First-principles data

crystal  space group  functional  result
CaCu2Al10  Fmmm  r²SCAN  ε_2^inter(0.5 eV) 167; ε_2^inter(0.75 eV) 103; ε_2^inter(1 eV) 75; ε_2^inter(1.25 eV) 55; ε_2^inter(1.5 eV) 42; ε_2^inter(2 eV) 28
SrAu2In2  #139  r²SCAN  ε_2^inter(0.5 eV) 39; ε_2^inter(0.75 eV) 20; ε_2^inter(1 eV) 24; ε_2^inter(1.25 eV) 23; ε_2^inter(1.5 eV) 19; ε_2^inter(2 eV) 15
ScAgZn11  #12  r²SCAN  ε_2^inter(3 eV) 21; ε_2^inter(5 eV) 3.9
Ca3Ag2Al7  #166  r²SCAN  ε_2^inter(3 eV) 13; ε_2^inter(5 eV) 4.3
Ti5Sn3Se  #193  r²SCAN  ε_2^inter(3 eV) 14; ε_2^inter(5 eV) 11
La2FeAgN  #123  r²SCAN  ε_2^inter(0.5 eV) 43; ε_2^inter(0.75 eV) 45; ε_2^inter(1 eV) 24; ε_2^inter(1.25 eV) 17; ε_2^inter(1.5 eV) 14; ε_2^inter(2 eV) 15
Hf3C2P  P63/mmc  r²SCAN  ε_2^inter(3 eV) 11; ε_2^inter(5 eV) 8.4
VRhAl2  P4/mmm  r²SCAN  ε_2^inter(0.5 eV) 23; ε_2^inter(0.75 eV) 20; ε_2^inter(1 eV) 22; ε_2^inter(1.25 eV) 20; ε_2^inter(1.5 eV) 30; ε_2^inter(2 eV) 24
HfZrZn6  #187  r²SCAN  ε_2^inter(0.5 eV) 35; ε_2^inter(0.75 eV) 29; ε_2^inter(1 eV) 38; ε_2^inter(1.25 eV) 31; ε_2^inter(1.5 eV) 25; ε_2^inter(2 eV) 17
ScNi4In  #216  r²SCAN  ε_2^inter(0.5 eV) 132; ε_2^inter(0.75 eV) 53; ε_2^inter(1 eV) 52; ε_2^inter(1.25 eV) 40; ε_2^inter(1.5 eV) 33; ε_2^inter(2 eV) 14
Ti4C2AsS  #187  r²SCAN  ε_2^inter(0.5 eV) 46; ε_2^inter(0.75 eV) 35; ε_2^inter(1 eV) 31; ε_2^inter(1.25 eV) 27; ε_2^inter(1.5 eV) 21; ε_2^inter(2 eV) 19
Ti2MoAu2  Cmmm  r²SCAN  ε_2^inter(3 eV) 19; ε_2^inter(5 eV) 9.6
YRhIrGe2  #119  r²SCAN  ε_2^inter(3 eV) 11; ε_2^inter(5 eV) 8.5
SnGeS2  Pmm2  r²SCAN  ε_2^inter(0.5 eV) 6.1; ε_2^inter(0.75 eV) 5.0; ε_2^inter(1 eV) 5.8; ε_2^inter(1.25 eV) 9.9; ε_2^inter(1.5 eV) 14; ε_2^inter(2 eV) 18
Sc4MgZn3  #123  r²SCAN  ε_2^inter(0.5 eV) 45; ε_2^inter(0.75 eV) 22; ε_2^inter(1 eV) 26; ε_2^inter(1.25 eV) 26; ε_2^inter(1.5 eV) 22; ε_2^inter(2 eV) 16
Ag6Au5Sb  #12  r²SCAN  ε_2^inter(3 eV) 6.9; ε_2^inter(5 eV) 4.1